First-principles data

LiAgTa$_{2}$O$_{6}$ (R32, rhombohedral) by MACE-MPA-0 (machine-learned potential) (remark: doubtful: the cell and its end members may not have kept one structure) -> mixing energy relative to AgTaO$_{3}$ and LiTaO$_{3}$ in the R$\bar{3}$c structure 15.04 meV per atom